Computed values

formula, system, method, remark, average gadolinium Born charge along a [e], bb component of the Born effective charge tensor averaged over Gd sites [e], "avg. Gd Born effective charge (BEC, cc component) [e]", average calcium Born charge along a [e], bb component of the Born effective charge tensor averaged over Ca sites [e], "avg. Ca Born effective charge (BEC, cc component) [e]"
perovskite-phase CaTiO₃ with 2 gadolinium substituted for calcium and 1 calcium vacancy for every 8 formula units, "configuration: lowest-energy found, stress: none, space group: Pm, axes: pseudocubic (a ≤ b ≤ c)", PBEsol on r2SCAN+rVV10 geometries, not checked against measurements, 3.71, 3.76, 4.08, 2.44, 2.47, 2.50